| Formula | Symmetry | System | Method | Remark | Result | lab value |
|---|---|---|---|---|---|---|
| CaSnO2 | - | sheet, -0.8% biaxial strain in its plane | PBE | - | calculated min. direct gap 1.985 eV | - |
| Ru<sub>3</sub>Co<sub>2</sub>Al<sub>5</sub> | P2/m | - | PBE | - | formation energy from the elements -0.63 eV/atom | - |
| rutile SnO2 | P42/mnm | +1.6% biaxial strain in the (001) plane, other dimensions held | MACE-MPA-0 (machine-learned potential) | - | lowest zone-center optical phonon frequency (negative if imaginary) 130.3 1/cm | - |
| MgCdZn<sub>8</sub>Se<sub>10</sub> | P3m1 | +3% (10-10) biaxial strain, out-of-plane dimension fixed | r2SCAN | - | mean nearest-neighbour distance 2.513 Å; shortest Se–X distance (X in the first shell) 2.501 Å; distance from selenium to the furthest atom in its first coordination sphere 2.715 Å | - |
| Al<sub>4</sub>Te<sub>2</sub>SeS | P3m1 | - | GW (G0W0@PBEsol) | - | calculated VBM–CBM gap 1.63 eV | - |
| AgMgHBr<sub>2</sub> | P2/m | keeping the NaMgHBr<sub>2</sub> lattice | PBEsol0 | - | calculated VBM–CBM gap 3.62 eV | - |
| Ga<sub>2</sub>Al<sub>2</sub>SbPAs<sub>2</sub> | Aem2 | - | r2SCAN | - | lattice parameter a 8.121 Å; b 8.124 Å; lattice parameter c 11.46 Å; mass density 4.357 g cm⁻³; mean nearest-neighbour distance 2.447 Å; shortest Ga–X distance (X in the first shell) 2.425 Å | - |
| TaWMoP3 | P3m1 | +4.5% uniaxial strain along [0001], other dimensions held | LDA | doubtful: the k-mesh, or the interpolation on it, may be too coarse | density of states N(E) averaged over approximately E<sub>F</sub> ± 0.2 eV 0.454 states/eV per atom | - |
| Ga<sub>3</sub>Al<sub>4</sub>NAs<sub>6</sub> | R3m | - | PET-OMAD-S+D3(BJ) (machine-learned potential) | - | formation energy from the elements -0.27 eV/atom | - |
| Ta<sub>4</sub>Nb<sub>3</sub>C<sub>7</sub> | R-3m | - | PET-MAD-S 1.6 (machine-learned potential) | without LO-TO splitting | ω<sub>max</sub>(Γ) 608 1/cm | - |
| AgIr3Ni2 | P3m1 | - | PET-OMat-S (machine-learned potential) | - | elastic modulus C<sub>44</sub> 53.47 GPa; ν<sub>VRH</sub> 0.330; aggregate compressional wave velocity V<sub>P</sub> 4.627 km s⁻¹; polycrystalline shear wave velocity 2.333 km s⁻¹; Debye temperature Θ<sub>D</sub> from the average sound velocity 323.3 K | - |
| W<sub>2</sub>SeTe<sub>3</sub> | - | nanosheet, uniaxial strain of +0.75% in the sheet plane, transverse to the shortest primitive vector | PBE | doubtful | E<sub>vac</sub> − E<sub>VBM</sub> 4.64 eV | - |
| AlSb (aluminum antimonide) | - | - | PBE+D3(BJ) | - | K<sub>0</sub> 53 GPa | bulk modulus 57.3 GPa (4-coordinated) |
| ZrTi<sub>3</sub>O<sub>8</sub> | P-4m2 | -3.6% (110) biaxial strain, out-of-plane dimension fixed | revPBE | - | calculated VBM–CBM gap 2.10 eV | - |
| Cd<sub>2</sub>Zn<sub>3</sub>SeTe<sub>4</sub> | R3m | - | Stillinger-Weber (force field) | without LO-TO splitting | ω<sub>max</sub>(Γ) 275 1/cm | - |
| antiperovskite Sc<sub>3</sub>BIn | - | - | PBEsol | - | K<sub>0</sub> 82 GPa | - |